First-principles data

| Formula | Space group | Method | Maximum phonon frequency at Γ (simulation cell) [cm-1] | Enthalpy of mixing ΔH_mix from the Fm-3m end members K2PdH6 and Cs2PdH6 [meV per atom] |
|---|---|---|---|---|
| cubic CsKPdH6 | F-43m | PET-MAD-S 1.6 (machine-learned potential) | 2011 | 21.93 |